DFT results

largely disordered PbTa on amorphous ZrO2 with 4.5 O/nm² between them
functional: DFT (r2SCAN)
remark: a learned potential made the glass
vacuum WF of the gate electrode with the dielectric removed: 4.500 eV